Calculated properties

baddeleyite (ZrO2), lanthanum-nitrogen pair (La_Zr–N_O), charge +3, spin 1/2, on the O site with 3 Zr at a mean 2.09 Å, about C1 symmetry, nucleus: Zr with 7 O at 2.04 to 2.31 Å, 3.08 Å from the atom with the most spin by r²SCAN on HSE06 geometries (remark: the isotropic part is numerically unsure by about 3 MHz; the isotropic part lacks core polarization; in a test radical the isotropic part was over 25% off the all-electron value) -> a_iso(⁹¹Zr) -15.6 MHz
HfZrO4 (Pc), Mg on Hf's site next to W on Hf's site, polar orthorhombic phase, Hf and Zr in alternate (001) planes, charge -2, spin 1, about C1 symmetry, nucleus: Zr with 7 O at 2.03 to 2.26 Å, 3.4 Å from the atom with the most spin by HSE06 hybrid DFT (remark: hardly checked against measurements for such a metal; the isotropic part is numerically unsure by about 3 MHz; the isotropic part lacks core polarization) -> a_iso(⁹¹Zr) -7.78 MHz